First-principles data

Tl2Cr2VSe6 [C2/m] was studied in r²SCAN, where its nearest neighbours (Cr–Se) equals 2.54 Å, its nearest neighbours (V–Se) equals 2.54 Å and its nearest neighbours (Tl–Se) equals 3.21 Å. RhNiFeTa [Pmmm, No. 47] was studied in r²SCAN, where its mean Bader basin volume (Ta) equals 12.8 Å³, its mean Bader basin volume (Fe) equals 11.5 Å³, its mean Bader basin volume (Ni) equals 12.2 Å³ and its mean Bader basin volume (Rh) equals 16.3 Å³.